Formula & Space group & System & Method & Remark & Result \\
\hline
cubic ceric oxide & Fm$\bar{3}$m & fluorite-type structure, in shear on (001) along [110], other stresses relaxed & HSE06 on r²SCAN geometries & the same calculation in r2SCAN missed its lab check; in r2SCAN an instability sets in before the peak & ideal shear strength (estimated at r2SCAN's peak strain) 10.3 GPa \\
the reaction AlH2(Me-amd)* → AlH2* + Me-amd* on Rh(111) & - & Me-amd: N,N'-dimethylacetamidinate & rev-vdW-DF2 & this method missed its lab check & energy of the transition state relative to the gas-phase reactant -2.99 eV \\
CNH/Al$_{3}$Sc(111) with mixed Al/Sc termination & - & - & rev-vdW-DF2 & - & net Bader charge on the adsorbate -2.73 e; work function change on adsorption (one adsorbate per 1.16 nm²) -0.35 eV; highest harmonic wavenumber of the adsorbate 3269 cm-1 \\
orthorhombic TaNiAs & Pnma & r2SCAN structure, axes b < a < c & PBEsol + Boltzmann transport with a constant mean free path & the same calculation in r2SCAN missed its lab check & apparent carrier density from the size of the mean Hall coefficient at 295 K 0.285 ×10²² cm⁻³; Hall mobility at 295 K per nm of mean free path 4.58 cm²/(V s) \\
the aqueous conversion of [In(CH3N5)(OH)2(H2O)3]⁺ (distorted octahedral, singlet, ligand bound by 1 ring N, protonated at ring N) to [In(CH2N5)(OH)(H2O)4]⁺ (octahedral, singlet, ligand bound by 1 ring N) & - & balanced by liquid water; ligand, in any protonation state: 5-aminotetrazolate & ωB97M-V/SMD//B3LYP-D4 with no outer waters & not checked against measurements & standard Gibbs energy change at 25 °C 2.3 kJ/mol \\
gaseous ZrCp2Me & - & name: bis(cyclopentadienyl)(methyl)zirconium & r²SCAN-D4//ωB97X-D3(BJ) & not checked against measurements & vertical ionization energy 5.77 eV; adiabatic ionization energy 5.75 eV \\
tetragonal BaNb$_{7}$O$_{9}$ & P4/mmm & r2SCAN structure & r²SCAN + Boltzmann transport with a constant relaxation time & this method missed its lab check on Hall coefficients for a constant mean free path; so anisotropic that a polycrystal's value can lie far from the mean & ordinary weak-field Hall coefficient at 295 K (negative if electron-like) (field along a) 1.15 ×10⁻¹⁰ m³/C; ordinary weak-field Hall coefficient at 295 K (negative if electron-like) (field along c) -2.45 ×10⁻¹⁰ m³/C; ordinary weak-field Hall coefficient at 295 K (negative if electron-like) (averaged over directions) -0.047 ×10⁻¹⁰ m³/C \\
wurtzite GaN with 25% Gd on the cation sublattice & - & stress-free, one quasi-random Ga36Gd12N48 cell, uniform polarization reversal through the layered hexagonal structure & r²SCAN+rVV10 & 4f levels left out & volume per cation site (at the transition state) 25.46 Å³; c/a ratio (at the transition state) 1.391; theoretical band gap (at the transition state) 1.4 eV \\
bulk MgO & Fm-3m & etch reaction MgO(s) + 2 HCOOH(g) → Mg(HCOO)2(g) + H2O(g) & RPBE//r²SCAN+rVV10 & only r2SCAN+rVV10 has a lab check's verdict & overall reaction energy per atom removed 0.31 eV \\
Ti-doped Cu(111)/bcc Ta(110) coincidence interface & - & substituting for Cu 3.1 Å from the interface plane, one solute atom per 0.78 nm², matched at 14:10 surface cells, rotated by 10.2°, Ta strained by 3.1% and -2.7% & r²SCAN & not checked against measurements; an idealized interface, with no sites tried inside the Ta & segregation energy from a substitutional site in bulk Cu (negative if bound) -0.26 eV \\
zincblende SiGe & F$\bar{4}$3m & substitutional nitrogen impurity at the silicon site, an ordered alloy, charge 0, spin 1/2, about Td symmetry, nucleus: Ge with 4 Si at 2.40 to 2.43 Å, 4.1 Å from the atom with the most spin, mean of 12 alike & HSE06 & the isotropic part lacks core polarization & isotropic ⁷³Ge hyperfine coupling a -9.57 MHz; axial ⁷³Ge hyperfine coupling b (A∥ = a + 2b) -0.48 MHz \\
excess hydrogen atom in a-Cu$_{50}$Zr$_{50}$ & - & in one cell, at the highest saddle of the easiest endless path, with nearby atoms Zr 1.91, Zr 1.92, Zr 1.92 Å away, without zero-point energy & r²SCAN & this method missed its lab check on diffusion barriers; for H in metallic glasses such barriers are mostly above the measured ones; a learned potential made the glass & activation energy of permeation (per atom, from H2 gas) -0.37 eV; activation energy of diffusion 0.66 eV \\
sublimation 1/2 Ga2(NHtBu)2H4(s) → GaC4H12N(g) & - & molecular crystal, space group Pccn, 4 formula units per primitive cell & PBE0-D4//rev-vdW-DF2 & the same calculation in rev-vdW-DF2 missed its lab check on differences between like compounds & static sublimation energy (no vibrations) 150.1 kJ/mol; sublimation enthalpy at 298 K (estimated as the static energy minus 2RT) 145.2 kJ/mol \\
AlN(10$\bar{1}$0) surface with each top-layer Al capped by one NH$_{2}$ and each top-layer N by one H & - & band of the N-H stretch of hydrogen-bonded NH bonded to three Al (one mode per cell) at the reacting site after the step N-H* + SiMe3(NMe2) → N-SiMe3* + HNMe2, 0.9 nm² cell & rev-vdW-DF2 & not checked against measurements; the product may have lower forms & infrared intensity (per cell, field normal to the surface) 26 km/mol \\
Sc2Rh5GaB2 & P4/mbm & r2SCAN structure & PBEsol + Boltzmann transport with a constant mean free path & the same calculation in r2SCAN missed its lab check; so anisotropic that a polycrystal's value can lie far from the mean & ordinary weak-field Hall coefficient at 295 K (negative if electron-like) (field along a) 13.3 ×10⁻¹⁰ m³/C; ordinary weak-field Hall coefficient at 295 K (negative if electron-like) (field along c) 12.5 ×10⁻¹⁰ m³/C; ordinary weak-field Hall coefficient at 295 K (negative if electron-like) (averaged over directions) 13.1 ×10⁻¹⁰ m³/C \\
gas-phase dissociation InHMe⁺ → InMe + H⁺ & - & - & ωB97M-V//ωB97X-D3(BJ) & not checked against measurements & dissociation energy at 0 K 8.65 eV \\
gaseous SnHMe2 & - & name: hydridodimethyltin & ωB97M-V//ωB97X-D3(BJ) & - & Sn 5p share of the orbital emptied by vertical ionization 65 %; Sn 5s share of the orbital emptied by vertical ionization 13 %; C 2p share of the orbital emptied by vertical ionization 10 %; H 1s share of the orbital emptied by vertical ionization 8 %; root-mean-square radius of the orbital emptied by vertical ionization 1.8 Å \\
clean (010)-oriented NiSi surface (Pnma convention, b shorter than a and c) & - & C atom (in C4F6, which has no bond to the surface; bonded to 2 F and 2 C; one of 2 alike) of reacted octafluorocyclobutane (split into C4F6 (with no bond to the surface) and 2 × F (on Si)), coverage 0.89 per nm² & r²SCAN ΔSCF on r²SCAN+rVV10 geometries & its lab check passed, but had no case like this; the thin slab distorts; the surface is metastable, as it has a lower form; other products may be lower; a charge-transfer final state, so the main line may lie higher & core-level C 1s binding energy (from the Fermi level, calibrated to one measured line) 290.53 eV \\
interstitial H near the interface of SiO$_{2}$ with the polar 4H-SiC faces, (0001) and (000-1) & - & 7.0 Å into the 4H-SiC from interface 2, the C face, (000-1), of 4H-SiC against SiO2, bonded to 1 C + 1 Si at charge +1, bonded to 4 Si at charge -1, Fermi level at the VBM of 4H-SiC, against H2 molecules & r²SCAN & one site in one model; not checked against measurements & formation energy (charge +1) 0.99 eV; formation energy (charge 0) 3.03 eV; formation energy (charge -1) 3.78 eV \\
a-SiO$_{2}$ (4.1 OH/nm²) & - & reaction C2H5O* + H2O → EtOH + OH* at a full inhibitor layer of ethanol (bound by EtOH + OH* → C2H5O* + H2O; 3.4 per nm²), 1.45 nm² cell & r²SCAN+rVV10 & this method missed its lab check on layers' densities and losses; a lower path may exist; one patch of a glass that a learned potential made; the slab has a lower form & activation barrier (from the adsorbed state) 1.57 eV; transition-state energy (relative to the separated reactants) 0.95 eV \\
amorphous InGaZnO$_{4}$ (a-InGaZnO$_{4}$) & - & Zn atom (bonded to 4 O; 2.94 Å from the defect) at interstitial H (charge +1; as a hydroxyl; nearest metals Ga at 2.5 Å, Zn at 2.5 Å, Zn at 2.7 Å, Ga at 2.7 Å and Ga at 2.8 Å) & r²SCAN & such values missed their lab check; a learned potential made the glass; includes a lasting rearrangement of the glass & quadrupole coupling C_Q of ⁶⁷Zn -20.2 MHz; field-gradient asymmetry η 0.78 \\
single Sb impurity in porous organosilicate glass (SiCOH) with methyl groups numbering two-thirds of the Si atoms & - & charge +2, Fermi level at mid-gap, mean over cells' lowest sites & PBEsol on r²SCAN geometries & not checked against measurements; the glass is a bond-switching model & solution energy (against bulk Sb) 5.61 eV; solution energy (against a free Sb atom) 2.51 eV \\
hexagonal carborundum & P6$_{3}$mc & H occupying an interstitial site at the (4,4)-type quadruple Shockley SF parallel to (0001), 4H polytype, Zhdanov numbers counted towards the Si face, charge +1 & r²SCAN (VASP) & not checked against measurements; a relaxation didn't converge; uncertain by about 0.01 eV from the potential step across the fault & segregation energy (on the lowest site in or beside the fault, negative if bound, from the side of the polar fault on which the guest's energy is lower) 0.074 eV \\
bcc Mo(110) / Os2Al3-type Os2Al3(110) junction & - & listed from the bottom up, matched at 13:3 surface cells, strained by up to 1.9%, each crystal's close-packed rows turned from the last one's by 2° & RPBE & the same calculation in r2SCAN missed its lab check; an idealized interface & work of adhesion (between the lower Mo and the upper Os2Al3) 3.79 J/m² \\